DFT results

We ran r²SCAN+rVV10 on adsorbed SF<sub>6</sub> on a fluorinated wz-ZnO (10-10) surface carrying 11.9 F atoms per nm² (coverage 0.75 per nm², intact) (remark: the surface is metastable, as it has a lower form) and found that its shortest nonbonded distance from adsorbate F to surface Zn is 2.92 Å and its largest change in S-F bond length on adsorption is 0.011 Å.